At the DFT-PBEsol level, Ga2In3AsNSb3 (P1) shows an energy relative to the composition-weighted average of In3Ga2N2Sb3 and In3Ga2As2Sb3 in their C2 forms of 1.578 meV atom⁻¹.